DFT results

| Compound | Space group | Case | Method | Remark | Result |
|---|---|---|---|---|---|
| TiIrGe | Pnma | neutral Ir vacancy, 24-atom cell | HISS | - | density of states N(E) averaged over approximately EF ± 0.4 eV 0.395 states/eV per atom |
| WCo2Al | P4/mmm | Cr substituting for W, 1 in 8 | HSE06 | - | density of states N(E) averaged over approximately EF ± 0.4 eV 0.243 states/eV per atom |
| NbZr2 | P4/nmm | neutral Zr on the Nb site, 24-atom simulation cell | r²SCAN | - | density of states N(E) averaged over approximately EF ± 0.4 eV 1.394 states/eV per atom |
| Mo2CrCN2 | P-6m2 | S substitutional on N, 1 of 8 replaced | GGA-PBEsol | - | density of states N(E) averaged over approximately EF ± 0.4 eV 0.547 states/eV per atom; spin polarization P close to the Fermi level 7.04 %; net spin magnetisation per cell 0.197 μ_B; largest local spin magnetic moment μ_spin 1.591 μ_B |
| ZrFe6P4 | P-6m2 | neutral P vacancy (9-fold site), 33-atom cell | r²SCAN | doubtful | density of states N(E) averaged over approximately EF ± 0.4 eV 0.539 states/eV per atom; spin polarization P close to the Fermi level -38.02 %; net spin magnetisation per cell 20.12 μ_B; largest local spin magnetic moment μ_spin 2.507 μ_B |
| Fe2B | I4/mcm | Cu substituting for Fe, 1 in 16 | r²SCAN | - | density of states N(E) averaged over approximately EF ± 0.4 eV 0.422 states/eV per atom; spin polarization P close to the Fermi level -39.97 %; net spin magnetisation per cell 34.48 μ_B; largest local spin magnetic moment μ_spin 2.559 μ_B |
| Pd3IrGe2Si2 | Pm | Cu substitutional on Ge (site 1 of 2), 1 of 8 replaced | r²SCAN | - | density of states N(E) averaged over approximately EF ± 0.4 eV 0.254 states/eV per atom |
| Cu9NiPt2 | Cmmm | - | rMS-RPBEl | - | density of states N(E) averaged over approximately EF ± 0.4 eV 0.615 states/eV per atom |
| Al2Ti5N3 | R-3m | - | HISS | - | density of states N(E) averaged over approximately EF ± 0.4 eV 0.347 states/eV per atom |
| Zn5Ag5Ca2 | Pmmm | Y substitutional on Ca (next to 10 Ag and 8 Zn), 1 of 4 replaced | vdW-DF-C09 | - | density of states N(E) averaged over approximately EF ± 0.4 eV 0.445 states/eV per atom |
| Rh5IrV2 | Amm2 | - | HSE12s | - | density of states N(E) averaged over approximately EF ± 0.4 eV 0.467 states/eV per atom |
| Sc4AsSe3 | I4/mmm | - | HSE12 | - | density of states N(E) averaged over approximately EF ± 0.4 eV 0.325 states/eV per atom |